{"formula": "bare Si(100), with buckled dimers (p(2×2))", "case": "etch step Br2(g) → 2 Br (each on 1 Si) (Br2 breaking its Br-Br bond), 1.18 nm² cell", "xc": "RPBE//r2SCAN+rVV10", "remark": "not checked against measurements", "energy of the product state with respect to the non-interacting reactants [eV]": -4.01}
{"formula": "C-for-N substitution at the (10-10) 180° domain wall of wurtzite-structure AlN", "case": "IDB* zigzag wall, q = -1, 185 Å² of wall per defect, wall kept planar as it moves", "xc": "HSE06 on r2SCAN+rVV10 geometries", "remark": "not checked against measurements", "domain-wall motion barrier without the defect, for the same wall area [eV]": 5.947}
{"formula": "dried amorphous SiO2 surface exposing strained Si sites (free OH density 1.4 nm⁻²)", "case": "reaction SiCl4 → SiCl3* + Cl* (opening one of the surface's Si-O bonds), in-plane cell area 1.45 nm², pressure of the gas 10 Pa", "xc": "transition-state theory on ωB97M-V//r2SCAN+rVV10", "remark": "r2SCAN+rVV10 missed its lab check on sticking probabilities; one patch of a glass that a learned potential made; the slab has a lower form", "Arrhenius parameter Ea for the rate constant from the adsorbed state at 250 °C [eV]": 0.69, "log10[k(250 °C)/s⁻¹] for the adsorbed precursor state reacting": 5.1, "log10 of the reverse rate constant in s⁻¹ at 250 °C": -2.1, "log10 of the site-normalised forward rate (s⁻¹) at 250 °C, reverse step neglected": -1.6}
{"formula": "an adlayer of atomic Ru on Ru(10-15)", "case": "1.35 nm² cell", "xc": "optB88-vdW//rev-vdW-DF2", "remark": "not checked against measurements", "average formation energy per adsorbed species at 0.7 per square nanometre, referred to solid ruthenium [eV]": 0.39, "average formation energy per adsorbed species at 5.9 per square nanometre, referred to solid ruthenium [eV]": 0.04, "average formation energy per adsorbed species at 8.9 per square nanometre, referred to solid ruthenium [eV]": 0.02, "average formation energy per adsorbed species at 17.7 per square nanometre, referred to solid ruthenium [eV]": 0.02}
{"formula": "WOF2 adsorbed on W(110)", "xc": "detailed balance with unit sticking on rev-vdW-DF2", "remark": "this method missed its lab check on binding energies", "log10 of the desorption rate constant in s⁻¹ at 200 °C": -30.9, "log10 of the desorption rate constant in s⁻¹ at 300 °C": -22.4, "log10 of the desorption rate constant in s⁻¹ at 400 °C": -16.5}
{"formula": "subsurface O interstitial in Rh(111)", "case": "3 O adatoms per cell (5.3 nm⁻²), the most weakly bound one moved to its preferred site between 2.15 and 4.3 Å deep while the rest remain adsorbed", "xc": "rev-vdW-DF2", "magnitude of the largest host-atom displacement from all O in the simulation cell [Å]": 0.49, "elastic energy stored in the cell's host lattice by all its oxygen atoms [eV]": 1.89}
{"formula": "gaseous MoO2(NH2NH)F", "xc": "ωB97X-D3(BJ)", "dipole moment μ [D]": 5.92}
{"formula": "GaAs", "sg": "F-43m, cubic", "case": "Te on As's site at the As core of the 90° Shockley partial, Burgers vector 1/6⟨112⟩, line along ⟨110⟩, glide plane (111), core structure: glide set, with the double-period reconstruction, one defect per 16.0 Å of line", "xc": "HSE06 on r2SCAN geometries", "remark": "the same calculation in r2SCAN missed its lab check in Si; includes the potential of a charged line, which depends on the cell", "defect–dislocation binding energy at midgap EF, q = -1 at the core and q = +1 in the bulk, positive for attraction [eV]": 0.21, "Eb to the dislocation (q = +1, Eb > 0 attractive) [eV]": -0.06}
{"formula": "the aqueous cleavage of the Si-O bond of Si(OH)3-OSiH3 (a cluster model of SiO2) by water (helped by H3PO4)", "case": "3 further explicit waters, etchant at 1 mol/L, an alternative to the lowest path found, associative path", "xc": "PBE0-D3(BJ)/SMD//B3LYP-D4", "remark": "this method missed its lab check", "effective activation Gibbs energy at 25 °C (maximum rise above the lowest preceding minimum, reactants included) [kJ/mol]": 79.6}
{"formula": "the intermediate in the aqueous cleavage of the Si-Cl bond of Si(SiH3)3-Cl (a cluster model of silicon after a halogen's etch) by water", "case": "3 further explicit waters, in pure water, associative path; at this point: adduct", "xc": "B3LYP-D4/C-PCM", "Si–Cl distance to the leaving group [Å]": 2.580, "new Si–O bond length [Å]": 1.890, "angle between the newly formed bond and the leaving-group bond [deg]": 178}
{"formula": "gas-phase ion-pair formation e⁻ + ZnMe(hmds) → ZnMe⁺ + hmds⁻ + e⁻", "case": "hmds: bis(trimethylsilyl)amido", "xc": "ωB97M-V//ωB97X-D3(BJ)", "remark": "not checked against measurements", "0 K thermochemical threshold energy [eV]": 8.72}
{"formula": "surface-hydroxylated m-ZrO2(-111) (4.5 OH_br/nm²)", "case": "surface O atom (bonded to Zr, and to Hf of the adsorbate; accepting an H bond from O; 0.3 Å above the adsorbate-free surface's top heavy atom) beside the adsorbed product of the step O-Hf(C5H5)(NMe2)2* + H2O → O-Hf(C5H5)(NMe2)(OH)* + HNMe2 (earlier: HfCp(NMe2)3 binds at O-H and loses NMe2 as HNMe2), 0.75 nm⁻² coverage", "xc": "r2SCAN+rVV10", "remark": "the product may have lower forms", "oxygen–zirconium bond length [Å]": 2.05, "O–Hf bond length to the adsorbate [Å]": 1.94, "H···A hydrogen-bond length (accepted from O) [Å]": 2.01}
{"formula": "amorphous TiO2 with 4.1 OH per nm²", "case": "reaction [C2H5O]* + Hf(NMe2)4 → NMe2* + [C2H5O]Hf(NMe2)3 (Hf(NMe2)4 = tetrakis(dimethylamido)hafnium) at a full inhibitor layer of ethanol (bound by EtOH + OH* → C2H5O* + H2O; 4.1 per nm²), less one molecule per cell,, 1.46 nm² cell", "xc": "HSE06-D3(BJ)//r2SCAN+rVV10", "remark": "not checked against measurements; one patch of a glass that a learned potential made", "overall reaction energy, separated reactants to separated products [eV]": 0.03}
{"formula": "single Sb atom adsorbed on monolayer MoS2", "xc": "transition-state theory on PBEsol", "remark": "the same calculation in r2SCAN+rVV10 missed its lab check on barriers; the search for paths was incomplete; a saddle lies slightly off the traced path; assumes that the spin changes freely along the path; the prefactor is assumed, and may be tenfold off", "k_hop per path along the easiest direction (T = 25 °C) [s⁻¹]": 6.4e+08, "k_hop per path along the easiest direction (T = 100 °C) [s⁻¹]": 5e+09, "k_hop per path along the easiest direction (T = 250 °C) [s⁻¹]": 5.8e+10, "k_hop per path along the easiest direction (T = 400 °C) [s⁻¹]": 2.4e+11}
{"formula": "corundum (Al2O3)", "case": "F-on-O substitution (FO), charge 0, spin 1/2, about C2 symmetry, nucleus: Al with 6 O at 1.86 to 1.99 Å, 3.51 Å from the atom with the most spin, mean of 2 alike", "xc": "HSE06", "remark": "this charge is never the stable one; the isotropic part lacks core polarization", "smallest-magnitude principal component of A(²⁷Al) [MHz]": 17.9, "aluminum-27 A-tensor principal value ranked second by magnitude [MHz]": 18.0, "largest-magnitude principal value of the ²⁷Al hyperfine tensor [MHz]": 19.8}
{"formula": "beta-Si3N4", "case": "C-on-N substitution (CN), charge 0, spin 1/2, on the N site with 3 Si at a mean 1.73 Å, about C3h symmetry, nucleus: Si with 3 N at 1.73 to 1.74 Å and 1 C at 1.81 Å, 1.81 Å from the atom with the most spin, mean of 3 alike", "xc": "r2SCAN on HSE06 geometries", "net spin within the atom's Voronoi cell [electrons]": 0.015}
{"formula": "gas-phase reaction Ti(SiH3)Cl3 → Ti(SiH3)Cl2 + Cl", "xc": "a collision-limit estimate on ωB97M(2)//PBE0-D3(BJ)", "remark": "not checked against measurements", "log₁₀ of the upper-bound high-pressure-limit rate coefficient in s⁻¹ at 200 °C": -28.9, "log₁₀ of the upper-bound high-pressure-limit rate coefficient in s⁻¹ at 300 °C": -20.7, "log₁₀ of the upper-bound high-pressure-limit rate coefficient in s⁻¹ at 400 °C": -15.0}
{"formula": "wz-GaN:Mg,Nb with 25% Mg and 12.5% Nb as percentages of all cation sites", "case": "zero stress, single Ga30Mg12Nb6N48 SQS, monodomain state", "xc": "HSE06", "remark": "not checked against measurements", "stiffness tensor element c11 [GPa]": 285, "stiffness tensor element c12 [GPa]": 120, "stiffness tensor element c13 [GPa]": 99, "stiffness tensor element c33 [GPa]": 259, "stiffness tensor element c44 [GPa]": 78}
{"formula": "aqueous cleavage of the Si-O bond of Si(OPO(OH)2)(OSiH3)2-OSiH3 (a cluster model of SiO2) by OH⁻", "case": "microsolvated by 3 extra waters, 1 mol/L etchant, associative route, not the most favorable path found", "xc": "PBE0-D3(BJ)/SMD//B3LYP-D4", "remark": "this method missed its lab check", "effective activation Gibbs energy at 25 °C (maximum rise above the lowest preceding minimum, reactants included) [kJ/mol]": 52.8}
{"formula": "gallium vacancy located in the (21-30) 180° domain wall of wurtzite-structure GaN", "case": "kinked IDB*, kink spacing 2½ cells, migrating by kink motion, charge state -3, one defect per 87 Å² of wall", "xc": "HSE06 on r2SCAN+rVV10 geometries", "remark": "not checked against measurements; uncorrected for its images' field, which can attract the wall", "Eb to the domain wall (positive if attractive) [eV]": 0.582, "absolute value of the defect energy difference between the two domains [eV]": 0.000}
{"formula": "interstitial Al in amorphous Nb2O5", "case": "charge state +3, averaged over cells", "xc": "HSE06 on r2SCAN geometries", "remark": "not checked against measurements; a learned potential made the glass", "barrier to diffuse 10 Å from its lowest-energy site [eV]": 2.09}
{"formula": "a free-standing (111) film of 8 cation layers cut from rhombohedral (R3) HfO2", "case": "indexed on a 5.1 × 5.1 × 5.1 Å cell, bare, faces named by its polarization as cut", "xc": "r2SCAN+rVV10", "remark": "this method missed its lab check; the film left that phase as it relaxed, and what it became depends on the search", "Δd_1,2/d_bulk (cation layers counted from the positive-polarization face) [%]": -1.4, "Δd_2,3/d_bulk (cation layers counted from the positive-polarization face) [%]": -0.9, "Δd_3,4/d_bulk (cation layers counted from the positive-polarization face) [%]": -0.9, "Δd_4,5/d_bulk (cation layers counted from the positive-polarization face) [%]": -0.9, "Δd_5,6/d_bulk (cation layers counted from the positive-polarization face) [%]": -0.9, "Δd_6,7/d_bulk (cation layers counted from the positive-polarization face) [%]": -0.9}
{"formula": "TiF on the Si-terminated (021) facet of TiSi2 in the C49 structure (axis convention a < c < b)", "xc": "r2SCAN+rVV10//rev-vdW-DF2", "remark": "the same calculation in rev-vdW-DF2 missed its lab check", "formation energy E_f with respect to solid titanium and gaseous HF and H2 [eV]": -2.91}
{"formula": "2H-MoTe2", "sg": "P6_3/mmc, hexagonal", "case": "Re-on-Mo substitution (ReMo)", "xc": "HSE06", "emission linewidth at room temperature for hole capture by the 0 charge state [eV]": 0.26}
{"formula": "dissociative ionization of gaseous MoBr by electron impact to give Mo + Br⁺ + 2 e⁻", "xc": "r2SCAN-D4//ωB97X-D3(BJ)", "remark": "not checked against measurements; includes a large, rough spin-orbit shift", "0 K thermochemical threshold energy [eV]": 15.03}
{"formula": "gaseous MgI(OH)⁻", "case": "doublet, anion of: hydroxoiodomagnesium", "xc": "ωB97X-D3(BJ)", "q_Hirshfeld(Mg) [e]": 0.02, "q_Hirshfeld(I) [e]": -0.54, "charge on the hydroxy group from Hirshfeld population analysis [e]": -0.48, "Hirshfeld spin population on the Mg atom": 0.88, "Hirshfeld spin population on the I atom": 0.08, "Hirshfeld spin density on the hydroxide ligand": 0.04}
{"formula": "amorphous silicon oxycarbide with 9% C and no H (modelled as Si42C10O64)", "case": "one N2 molecule, at one cell's bottleneck, in a ring of 10 Si, 1 C and 9 O atoms, centred 2.35 Å from the nearest atom of the undisturbed glass, closest contact N to O 2.56 Å", "xc": "r2SCAN on r2SCAN+rVV10 geometries", "remark": "not checked against measurements; the glass is a bond-switching model; for the intact gas, which may also react with the glass", "permeation energy barrier ΔE_perm (top of the easiest pathway through the glass, with the free gas as zero) [eV]": 0.86, "migration energy Em (deepest site to the peak of the lowest-barrier path across the glass) [eV]": 0.95}
{"formula": "NiAl(110) (clean surface)", "case": "Si atom (bonded to 3 H, and to 2 Ni of the surface) of intact adsorbed SiH3, 1.08 nm⁻² coverage", "xc": "r2SCAN+rVV10", "minimum Si–H bond length [Å]": 1.49, "max. Si-H bond distance [Å]": 1.67, "minimum Si–Ni bond distance to the substrate [Å]": 2.27, "length of the longest bond from silicon to surface nickel [Å]": 2.36, "z − z(top heavy atom of the adsorbate-free surface) [Å]": 1.8}
{"formula": "gaseous Zr(OtBu)4", "case": "name: tetrakis(tert-butoxo)zirconium", "xc": "ωB97M-V//ωB97X-D3(BJ)", "O 2p weight in the hole orbital created by vertical ionization [%]": 73, "C 2p weight in the hole orbital created by vertical ionization [%]": 20, "r_rms of the orbital vacated on vertical ionisation [Å]": 2.5}
{"formula": "wurtzite GaN doped with 33.3% In on the cation sites", "case": "Ga32In16N48 SQS (one configuration), (0001) film strained biaxially by +3%, homogeneous +P to -P or reverse switching through the layered hexagonal structure", "xc": "PBEsol", "remark": "not checked against measurements", "ferroelectric switching barrier [meV per formula unit]": 366.5, "ΔE between final and initial polarization states, E_final − E_initial, with dopants kept on their original sites [meV per formula unit]": 0.2, "ferroelectric polarization Ps along c, half of the total reversal 2P_s [μC/cm2]": 112.8}
{"formula": "anatase cell of 8 TiO2 units in which erbium replaces 1 of the titanium atoms and fluorine replaces 1 of the oxygen atoms", "case": "lowest arrangement found, stress-free, space group Cmm2, the ideal anatase cell's axes a ≤ b", "xc": "PBEsol on r2SCAN+rVV10 geometries", "remark": "not checked against measurements", "average a-axis dynamical effective charge of titanium [e]": 6.10, "mean titanium dynamical effective charge along the b axis [e]": 6.47, "mean cc component of the Born effective charge tensor of Ti [e]": 5.54, "average a-axis dynamical effective charge of erbium [e]": 3.55, "mean erbium dynamical effective charge along the b axis [e]": 4.27, "mean cc component of the Born effective charge tensor of Er [e]": 4.27}
{"formula": "gaseous TiF4", "case": "p = 10 Pa, p(N2) = 100 Pa", "xc": "unimolecular rate theory on CCSD(T)//PBE0-D3(BJ)", "remark": "the same calculation in ωB97M-V missed its lab check on main-group rates", "upper bound on the total one-step unimolecular decomposition rate constant, as log10(k/s⁻¹), at 100 °C": -59.5, "upper bound on the total one-step unimolecular decomposition rate constant, as log10(k/s⁻¹), at 200 °C": -43.4, "upper bound on the total one-step unimolecular decomposition rate constant, as log10(k/s⁻¹), at 300 °C": -33.1, "upper bound on the total one-step unimolecular decomposition rate constant, as log10(k/s⁻¹), at 400 °C": -26.0}